Calculated properties

* TbMgAg (space group P-62m): r²SCAN rigidity modulus 20 GPa, modulus of elasticity 54 GPa
* Bi8NiAl7(BO3)16 (space group C2), (110)-oriented surface: r²SCAN surface energy σ 0.76 J/m²